DFT results

Formula  Case  Method  Remark  O IAO charge (ground state) [e]
all-amorphous HfO₂-on-InGaZnO₄ stack  O atom (bonded to 3 In at 2.07 to 2.18 Å; 2.2 Å from the defect's centre; 4.3 Å into the amorphous InGaZnO4 from the interface) at an O vacancy (charge +2; 5.2 Å into the amorphous InGaZnO4 from the interface) in a stack  HSE06  one small model of the interface; includes a wider rearrangement of the stack; atoms move off their sites  -0.83
La-doped HfO2/SiO2 on Si(001)  O atom (bonded to 2 Si at 1.62 to 1.65 Å with an angle of 123°; 2.2 Å into the amorphous SiO2 from the Si/SiO2 interface at the channel's lower face) in a stack  HSE06  one small model of the interface  -0.93
model 2 of the SiO₂/Si(001) interface  O atom (bonded to 2 Si at 1.61 to 1.62 Å with an angle of 124°; 5.0 Å into the amorphous SiO2 from the interface) in a stack  HSE06  one small model of the interface  -0.92
interface model of orthorhombic Hf₀.₅Zr₀.₅O₂(100) on a-SiO₂  O atom (bonded to 1 Si at 1.67 Å, 1 Hf at 2.14 Å and 1 Zr at 2.19 Å; 2.1 Å from the defect's centre; 0.5 Å into the orthorhombic Hf0.5Zr0.5O2 from the interface) at an O vacancy (charge +2; 0.3 Å into the orthorhombic Hf0.5Zr0.5O2 from the interface) in a stack  HSE06  one small model of the interface; the alloy is an ordered stand-in; includes a wider rearrangement of the stack; atoms move off their sites; the defect has rebonded away from its first site  -0.87
amorphous Al2O3 on amorphous InGaZn4O7  O atom (bonded to 3 Al at 1.80 to 1.90 Å; 1.9 Å from the defect's centre; 3.8 Å into the amorphous Al2O3 from the interface) at an O vacancy (charge +2; 5.1 Å into the amorphous Al2O3 from the interface) in a stack  HSE06  one small model of the interface; includes a wider rearrangement of the stack  -0.87